Simulation summary

Task: estimate the GGA-PBE result for NaPd₃O₄ (space group Pm3̄n, No. 223).
Answer: G 56 GPa and Young's modulus E 151 GPa

Q: What does r²SCAN give for InBF₄ (indium(I) tetrafluoroborate) (space group I4̄2m, No. 121)?
A: The net magnetic moment μ is 0.00 μB/atom.

Q: What does r2SCAN+U give for LiAlVF₆ (space group P3̄1c, No. 163)?
A: The mean atomic volume is 10.3 Å³/atom.

Task: estimate the r2SCAN+rVV10 result for La₂TeI₂ (space group R3̄m, No. 166).
Answer: formation energy -1.73 eV atom⁻¹

Task: estimate the DD-r2SCANH with spin-orbit coupling result for Ca₂Zn₂P₂Te (space group R3̄m, No. 166).
Answer: DD-r²SCANH direct–fundamental gap difference E_g,dir − E_g 0.01 eV

Task: estimate the GGA-PBE result for TaNb₂B₂ (space group P4/mbm, No. 127).
Answer: density 10.11 g/cm³, formation energy with respect to competing phases -4 meV/atom, cohesive energy 7.59 eV atom⁻¹ and electronic density of states at the Fermi level N(E_F) 0.28 per eV per atom

Task: estimate the HSEsol result for BaZnSi₂Te₆ (space group P1, No. 1).
Answer: mean atomic volume 32.2 Å³/atom

Q: What does r²SCAN give for BaTi₃Bi₅ (space group P6/mmm, No. 191)?
A: The formation energy is -0.46 eV atom⁻¹.

Q: What does r²SCAN give for Np2Ir3Pb (space group P63/mmc)?
A: The computed bandgap energy is 0.00 eV.

Task: estimate the r²SCAN result for Si₃ON₃H (space group Pm, No. 6).
Answer: r2SCAN-calculated ε_inf 2.84

Task: estimate the r2SCAN+rVV10 result for AgReO₄ (silver perrhenate) (space group I4₁/a, No. 88).
Answer: computed bandgap energy 2.27 eV

Q: What does r2SCAN+U give for Cs₂MnCl₄ (cesium tetrachloromanganate(II)) (space group I4/mmm, No. 139)?
A: The mean atomic volume is 32.2 Å³/atom.

Task: estimate the r²SCAN result for VMnB₄ (space group P6/mmm, No. 191).
Answer: net magnetic moment μ 0.12 μB/atom

Task: estimate the GGA-PBE result for CaMn₃Fe₃GeP₃ (space group P6̄m2, No. 187).
Answer: density 6.22 g/cm³, formation energy with respect to competing phases 108 meV/atom, cohesive energy 4.34 eV atom⁻¹ and electronic density of states at the Fermi level N(E_F) 0.53 per eV per atom

Q: What does GGA-PBE give for SrAl₂ (space group I4₁/amd, No. 141)?
A: The net magnetic moment μ is 0.00 μB/atom.

Task: estimate the HSE result for CsRh₃Se₅ (space group C2/m, No. 12).
Answer: computed smallest valence-to-conduction band separation at the same k-point 1.19 eV

Task: estimate the r²SCAN result for Na₃Cr₂MoO₆ (space group C2/m, No. 12).
Answer: mean atomic volume 10.5 Å³/atom

In the lab, MnNi3 (Pm-3m) shows an ordered moment of 3.2 μB (for Mn, ordered alloy) and a saturation magnetisation of 1.13 T (aged for maximum atomic ordering, approximate value).
Task: estimate the r²SCAN result for MnNi₃ (space group P6₃/mmc, No. 194).
Answer: maximum local magnetic moment 3.58 μ_B, saturation magnetic polarisation J_s 1.47 T, spin polarization ratio at the Fermi energy (absolute value) 55 % and ferromagnetic stabilization energy relative to the lowest competing magnetic order 71 meV per magnetic atom

Task: estimate the G0W0 with the Bethe-Salpeter equation (from r2SCAN) result for Be5(BF4)2F8 (space group P-4).
Answer: computed optical energy gap from BSE on top of G0W0 11.54 eV, lowest direct excitonic transition energy from G₀W₀ and the Bethe–Salpeter equation 11.55 eV and computed exciton binding energy included in the optical gap 2.73 eV

Q: What does r²SCAN give for anti-Ruddlesden–Popper Ca₄As₂O?
A: The G is 46 GPa and the Young's modulus E is 111 GPa.

Q: What does GGA-PBE give for CaHg2 (space group Fd-3m)?
A: The density is 9.23 g/cm³, the cohesive energy is 1.08 eV atom⁻¹ and the electronic density of states at the Fermi level N(E_F) is 0.52 per eV per atom.

Task: estimate the r²SCAN result for TbHoAl₄ (space group F4̄3m, No. 216).
Answer: density 5.98 g/cm³, formation energy with respect to competing phases 1 meV/atom and electronic density of states at the Fermi level N(E_F) 0.68 per eV per atom

Q: What does GGA-PBE give for LaTa₂ (space group Fd3̄m, No. 227)?
A: The mean atomic volume is 23.2 Å³/atom.

Task: estimate the r2SCAN+rVV10 result for Pd₃AgZn₂Te₂ (space group Pmma, No. 51).
Answer: formation energy -0.28 eV atom⁻¹